Calculated properties

[rev-vdW-DF2] In substituting for one Co atom in the top layer of Co/Si-terminated CoSi2(110), In does not stay on-site when relaxed: height of In above the clean surface's top atoms = 1.05 Å, displacement of In from the lattice site = 1.05 Å, distance from In to the nearest Si = 2.80 Å, Bader charge of In = 0.27 e, largest displacement of a host atom = 0.35 Å